Calculated properties

| Crystal | Space group | Theory | Result |
|---|---|---|---|
| Bi-containing Si(001) at +2% strain in equilibrium with a reservoir of Br at Δμ = −0.42 eV | - | r2SCAN | surface energy 0.731 J/m²; clearing potential -1.11 eV; mean surface stress 0.0902 N/m; distance to a phase boundary 0.66 eV; segregation energy -1.98 eV |
| Si in Ge(001) at −1.5% strain under Sb at Δμ = −0.13 eV | - | LDA | surface energy 0.516 J/m²; clearing potential -0.665 eV; mean surface stress 0.139 N/m; distance to a phase boundary 0.53 eV; segregation energy 0.0556 eV |
| P in Ge(001) at −2% strain under Se at Δμ = −0.1 eV | - | LDA | surface energy 0.501 J/m²; mean surface stress 1.20 N/m; distance to a phase boundary 0.55 eV; segregation energy 0.0171 eV |
| SZr | No. 129 | r2SCAN, for its lowest face | surface energy 0.35 J/m²; work function 3.35 eV |
| MgNbF6 | R-3 | r2SCAN, for its lowest face | surface energy 0.32 J/m²; ionisation energy of the face 4.87 eV |
| Pt2GaPb2 | P-3m1 | r2SCAN, for its lowest face | surface energy 0.19 J/m²; work function 3.88 eV |
| CaLi | No. 221 | r2SCAN, for its lowest face | surface energy 0.50 J/m²; work function 3.03 eV |
| Ir$_2$MgSb$_2$Zr | No. 115 | r2SCAN, for its lowest face | surface energy 1.26 J/m²; work function 4.35 eV |